rev-vdW-DF2 predicts that CaLaTeSe (R3m, #160) has a heat of formation of -1.81 eV atom⁻¹. MS2 gives Ca2AuN (R-3m) (remark: doubtful: it includes the strain energy of another functional's geometry) a heat of formation of -0.71 eV atom⁻¹. DFT (r2SCAN) predicts that BaGa₂Se₄ (I4/m, #87) has a heat of formation of -1.21 eV atom⁻¹. r2SCAN+rVV10 predicts that Al3In2NAs4 (Imm2) has a heat of formation of -0.42 eV atom⁻¹. SevenNet-l3i5 (machine-learned potential) predicts that AuAlSnS4 (I-4) has a heat of formation of -0.48 eV atom⁻¹. WC predicts that NbCoIrSi2 (I-4m2) (remark: doubtful: it includes the strain energy of another functional's geometry) has a heat of formation of -0.56 eV atom⁻¹. SevenNet-l3i5 (machine-learned potential) predicts that SrCu2Zn (R-3m) has a heat of formation of -0.16 eV atom⁻¹. hybrid DFT (HSE06) gives TaMn (Pm3̄m, #221) (remark: doubtful: it includes the strain energy of another functional's geometry) a heat of formation of 0.37 eV atom⁻¹.